DFT results

At the Stillinger-Weber (force field) level, HgCd2S2Te (space group P3m1) shows a bulk modulus B of 54 GPa.

At the HLE17 level, RbAgSc₂S₄ (rubidium silver scandium sulfide) (space group P6̄m2, hexagonal) shows a conduction-band effective mass of 1.19 m₀.